trigonal copper aluminum ditelluride [P3m1] ((0001) in-plane biaxial strain of -1%) was studied in PBEsol (remark: without LO-TO splitting), where its highest phonon wavenumber at q = 0 (without LO–TO splitting) equals 352 cm⁻¹.
tetragonal indium [I4_1/amd] was studied in rev-vdW-DF2 (remark: without LO-TO splitting), where its highest phonon wavenumber at q = 0 (without LO–TO splitting) equals 116 cm⁻¹.
Within PET-OMat-S (machine-learned potential), orthorhombic Ga2In3N3As2 [Imm2] (remark: without LO-TO splitting) is found to have a highest phonon wavenumber at q = 0 (without LO–TO splitting) of 481 cm⁻¹.
orthorhombic WTiO5 [Pmma] was studied in CHGNet 0.3.0 (machine-learned potential) (remark: without LO-TO splitting), where its highest phonon wavenumber at q = 0 (without LO–TO splitting) equals 816 cm⁻¹.
hexagonal MgLi [P-6m2] ((10-10) in-plane biaxial strain of -0.75%) was studied in PBE (remark: without LO-TO splitting), where its highest phonon wavenumber at q = 0 (without LO–TO splitting) equals 313 cm⁻¹.
rhombohedral Cd4KP3 [R-3m] ((0001) in-plane biaxial strain of +3%) was studied in r²SCAN (remark: without LO-TO splitting), where its highest phonon wavenumber at q = 0 (without LO–TO splitting) equals 277 cm⁻¹.
Within PBE, cubic perovskite cesium calcium chloride [Pm-3m] ((110) in-plane biaxial strain of +1.5%) (remark: without LO-TO splitting) is found to have a highest phonon wavenumber at q = 0 (without LO–TO splitting) of 233 cm⁻¹.
Within PBE+D3, trigonal GeSSe [P3m1] ((0001) in-plane biaxial strain of -1.6%) (remark: without LO-TO splitting) is found to have a highest phonon wavenumber at q = 0 (without LO–TO splitting) of 352 cm⁻¹.
Sn2SiGe3 [P3m1] was studied in GFN1-xTB (tight binding) (remark: without LO-TO splitting), where its highest phonon wavenumber at q = 0 (without LO–TO splitting) equals 362 cm⁻¹.
Within PBE, orthorhombic ruthenium disulfide [Pnnm] (remark: without LO-TO splitting) is found to have a highest phonon wavenumber at q = 0 (without LO–TO splitting) of 462 cm⁻¹.
Within PET-OMAD-S+D3(BJ) (machine-learned potential), orthorhombic silver copper sulfide [Cmcm] (-3.6% equibiaxial strain in (010), other strain components zero) (remark: doubtful: it relaxed to a cell whose proportions differ from the given one's by over 8%; without LO-TO splitting) is found to have a highest phonon wavenumber at q = 0 (without LO–TO splitting) of 348 cm⁻¹.
orthorhombic Al6CoRh5 [Cmmm] was studied in PET-OMat-S (machine-learned potential) (remark: without LO-TO splitting), where its highest phonon wavenumber at q = 0 (without LO–TO splitting) equals 393 cm⁻¹.